First-principles data

According to DFT (r2SCAN), an O atom (bonded to 1 In, 1 Ga and 1 Zn; 2.58 Å from the defect) at interstitial H (charge -1; as H on metal; nearest metals Zn at 1.6 Å, Ga at 1.8 Å, Ga at 2.7 Å, In at 3.1 Å and Ga at 3.3 Å) in InGaZnO4 in the amorphous phase (remark: such values missed their lab check; a learned potential made the glass; usually not the lowest form at this charge) has a quadrupole coupling C_Q of ¹⁷O of 4.71 MHz and a field-gradient asymmetry η of 0.48.